First-principles data

Compound	Symmetry	Case	Theory	Result
sodium niobium oxide NaNbO₃	P4mm	+3.6% shear strain between [001] and [110]	SevenNet-0 (machine-learned potential)	total energy per atom referenced to zero strain 2.227 meV/atom; shearing stress 1.556 GPa
copper aluminum oxide CuAl₂O₄	Fd3̄m	+1% uniaxial strain along [001]	CHGNet 0.3.0 (machine-learned potential)	total energy per atom referenced to zero strain 0.282 meV/atom; uniaxial stress σ (positive in tension) 0.894 GPa
C₁₈H₄Cl₄As₄S₄	P1̄	+3% uniaxial strain along [001], other dimensions held	PET-OMat-S+D3(BJ) (machine-learned potential)	total energy per atom referenced to zero strain 3.001 meV/atom; uniaxial stress σ (positive in tension) 1.813 GPa
Sn₉Si₂C	P3m1	-2.4% uniaxial strain along [1-100], other dimensions held	GFN1-xTB (tight binding)	total energy per atom referenced to zero strain 2.640 meV/atom; uniaxial stress σ (positive in tension) -1.162 GPa
In3Ga2AsSb4	R3m	+1% biaxial strain in the (0001) plane	PET-OMAD-S (machine-learned potential)	total energy per atom referenced to zero strain 1.709 meV/atom; mean in-plane stress (negative in compression) 0.890 GPa
InAlGa₆As₇Sb	Cm	-0.5% uniaxial strain along [001]	GGA-PBEsol	total energy per atom referenced to zero strain 0.201 meV/atom; uniaxial stress σ (positive in tension) -0.497 GPa
tin sulfide SnS₂	Fd3̄m	+1.2% shear strain between [001] and [110]	MACE-MPA-0 (machine-learned potential)	total energy per atom referenced to zero strain 0.364 meV/atom; shearing stress 0.406 GPa
Pd-Pt-Au-Ag compound Pd₂Pt₇AuAg	Cm	+0.5% biaxial strain in the (010) plane	EAM (force field)	total energy per atom referenced to zero strain 0.461 meV/atom; mean in-plane stress (negative in compression) 0.965 GPa
KIn2TiCl6	R3	-3% uniaxial strain along [1-100], other dimensions held	PET-OMat-S (machine-learned potential)	total energy per atom referenced to zero strain 2.150 meV/atom; uniaxial stress σ (positive in tension) -0.751 GPa
TaWMoN3	R3	+0.75% uniaxial strain along [0001]	MACE-MPA-0 (machine-learned potential)	total energy per atom referenced to zero strain 1.200 meV/atom; uniaxial stress σ (positive in tension) 4.965 GPa
CrCo2	Cmcm	+2% biaxial strain in the (001) plane, other dimensions held	PET-OMat-S (machine-learned potential)	total energy per atom referenced to zero strain 12.93 meV/atom; mean in-plane stress (negative in compression) 9.376 GPa
tin bismuth zirconium oxide SnBi₂ZrO₆	R3	+1.5% shear strain between [0001] and [1-100]	MACE-MPA-0 (machine-learned potential)	total energy per atom referenced to zero strain 0.182 meV/atom; shearing stress 0.233 GPa